First-principles data

1. cubic SrCaAuBi (F-43m): MACE-MPA-0 (machine-learned potential) mean atomic volume 30 Å³/atom
2. Ni2PtCo (P4/mmm): EAM (force field) (remark: without LO-TO splitting) top zone-centre optical mode 285 cm-1
3. monoclinic K2TlIn3Br6 (C2): PET-OMat-S (machine-learned potential) isotropic shear modulus μ (Hill approximation) 6.28 GPa, polycrystalline Young's modulus (Hill) 16.55 GPa, highest Γ-point phonon frequency of the simulation cell 112.1 cm-1, KTl2Br3–KIn2Br3 mixing energy (Immm endmembers as reference) 0.029 meV per atom, VRH Poisson's ratio 0.318, longitudinal wave speed cL in a polycrystal 2.415 km s⁻¹
4. cubic TaFe2Ga (Fm-3m): DFT (PBEsol) calculated VBM–CBM gap 0.0 eV